DFT results

HSE predicts that Ba2HfO4 in Pbam has a formation energy from the elements of -3.1 eV atom⁻¹.
r²SCAN predicts that Zr3PdAl3Si2 in #189 has a formation energy from the elements of -0.8 eV atom⁻¹.
LDA predicts that K2NbBiO6 in Fm-3m (remark: doubtful: it includes the strain energy of another functional's geometry) has a formation energy from the elements of -2.2 eV atom⁻¹.
PET-MAD-S 1.6 (machine-learned potential) gives Mg3Cu2 in #164 a formation energy from the elements of 0.0 eV atom⁻¹.
HSE gives Sr2CoO3 in #71 a formation energy from the elements of -2.3 eV atom⁻¹.
r²SCAN predicts that AgAlO2 in I-42d has a formation energy from the elements of -2.1 eV atom⁻¹.
RPA@r2SCAN gives hafnium dioxide (HfO2) in #31 a formation energy from the elements of -3.7 eV atom⁻¹. When HfO2 (phase not stated) is measured, the formation enthalpy is -1094 kJ/mol.
r2SCAN+SOC gives ordered Hf0.5Zr0.5BiS in #44 (remark: doubtful: it includes the strain energy of another functional's geometry) a formation energy from the elements of -0.9 eV atom⁻¹.
LDA gives Sr4SnAs in #63 a formation energy from the elements of -0.7 eV atom⁻¹.
r²SCAN predicts that In5Ga2P3As4 in R3m has a formation energy from the elements of -0.4 eV atom⁻¹.
LDA predicts that TiPtRu2 in #123 has a formation energy from the elements of -0.5 eV atom⁻¹.
HSE predicts that ordered TaW0.5Mo0.5N2 in #25 (remark: doubtful: it includes the strain energy of another functional's geometry) has a formation energy from the elements of -0.7 eV atom⁻¹.